According to PBEsol, Ta2RuCu (I4/mmm) has a D(E) averaged from about 0.2 eV below to about 0.2 eV above EF of 0.706 states/eV per atom, an average band velocity magnitude at EF of 4.767 10⁵ m/s, an arithmetic mean of the Voigt and Reuss shear moduli of 60.29 GPa, an aggregate Young's modulus Y (VRH) of 166.6 GPa, an elastic stiffness constant C11 of 260.0 GPa and an elastic stiffness constant C12 of 236.8 GPa.
According to PBEsol, Nb3Sb (Pm-3n) (remark: doubtful) has a D(E) averaged from about 0.2 eV below to about 0.2 eV above EF of 0.485 states/eV per atom.
According to PW91, Ti2CSn MAX phase (+2% axial strain in the [0001] direction) has a D(E) averaged from about 0.2 eV below to about 0.2 eV above EF of 0.484 states/eV per atom.
According to LDA, TiAg2Al (P4mm) (on the lattice of TiCu2Al) has a D(E) averaged from about 0.2 eV below to about 0.2 eV above EF of 0.544 states/eV per atom and an average band velocity magnitude at EF of 4.435 10⁵ m/s.
In the lab, unstrained TiN (Fm-3m) shows a plasma energy of 7 eV. According to r2SCAN, rock-salt TiN (Fm-3m) (-2% uniaxial strain along [111]) has a D(E) averaged from about 0.2 eV below to about 0.2 eV above EF of 0.405 states/eV per atom, an average band velocity magnitude at EF of 7.281 10⁵ m/s, a Drude plasma energy ħω_p averaged over directions of 7.926 eV, an in-plane Drude plasma frequency of 7.848 eV, a bare c-axis plasma frequency ωp,c of 8.081 eV and a ⟨ρλ⟩ (orientational average) of 5.979 10⁻¹⁶ Ω m².
According to LDA, half-Heusler MgNiSb has a D(E) averaged from about 0.2 eV below to about 0.2 eV above EF of 0.454 states/eV per atom and an average band velocity magnitude at EF of 7.050 10⁵ m/s.
At the PBEsol+SOC level, YP (yttrium phosphide) (Fm-3m) (in the unit cell of LaP) shows a D(E) averaged from about 0.2 eV below to about 0.2 eV above EF of 0.090 states/eV per atom.
At the r2SCAN level, theta-tantalum nitride (uniaxial [0001] strain of +4.5%, laterally clamped) shows a D(E) averaged from about 0.2 eV below to about 0.2 eV above EF of 0.028 states/eV per atom, a strain energy of 53.78 meV/atom and a uniaxial stress (+ tensile, − compressive) of 34.05 GPa.
At the r2SCAN+SOC level, B2 RhY (Pm-3m) shows a D(E) averaged from about 0.2 eV below to about 0.2 eV above EF of 0.495 states/eV per atom and an average band velocity magnitude at EF of 5.128 10⁵ m/s.
According to PBEsol, γ-zirconium monohydride (sheared by +1.5% between the [001] and [100] axes) has a D(E) averaged from about 0.2 eV below to about 0.2 eV above EF of 0.549 states/eV per atom, an average band velocity magnitude at EF of 3.157 10⁵ m/s, a Drude plasma energy ħω_p averaged over directions of 4.086 eV, a ⟨ρλ⟩ (orientational average) of 12.51 10⁻¹⁶ Ω m², a strain energy of 0.357 meV/atom and a shear stress component of 0.641 GPa.
According to r2SCAN, H-phase Ti2CS (10 GPa) has a D(E) averaged from about 0.2 eV below to about 0.2 eV above EF of 0.236 states/eV per atom.
According to r2SCAN, Mo2N (P42/mnm) has a D(E) averaged from about 0.2 eV below to about 0.2 eV above EF of 0.669 states/eV per atom.
At the LDA level, SrPd (Cmcm) (on the lattice of LaPd) shows a D(E) averaged from about 0.2 eV below to about 0.2 eV above EF of 0.213 states/eV per atom and an average band velocity magnitude at EF of 3.167 10⁵ m/s.
At the r2SCAN+rVV10+SOC level, Hf2MoNbN4 (I-4m2) shows a D(E) averaged from about 0.2 eV below to about 0.2 eV above EF of 0.517 states/eV per atom.
At the PBEsol level, InTe (indium monotelluride) (Fm-3m) (6 GPa) shows a D(E) averaged from about 0.2 eV below to about 0.2 eV above EF of 0.402 states/eV per atom, an average band velocity magnitude at EF of 11.34 10⁵ m/s, a Drude plasma energy ħω_p averaged over directions of 7.514 eV and a ⟨ρλ⟩ (orientational average) of 10.88 10⁻¹⁶ Ω m².
At the r2SCAN level, cubic Laves phase YPt2 shows a D(E) averaged from about 0.2 eV below to about 0.2 eV above EF of 0.502 states/eV per atom, a Drude plasma energy ħω_p averaged over directions of 3.717 eV and a ⟨ρλ⟩ (orientational average) of 17.94 10⁻¹⁶ Ω m².